First-principles data

compound; case; theory; remark; parent bulk phase energy with the monoclinic (P21/c) bulk set to zero [meV per cation]
unsupported 8-cation-layer HfO2 (101) slab cleaved from the tetragonal P42/nmc phase; Miller indices refer to a 3.6 × 3.6 × 5.2 Å cell, 4 O per 45 Å² cell on each surface replaced by 2 F each; r2SCAN on r2SCAN+rVV10 geometries; not checked against measurements; 147.5